Computed values

[DFT (r2SCAN)] Ag5Au4Sn (space group P-1): density of states at the Fermi energy including spin-orbit interaction = 0.29 per eV per atom
[DFT (r2SCAN)] Sc4Co3Au (space group P4/mmm): density of states at the Fermi energy including spin-orbit interaction = 0.36 per eV per atom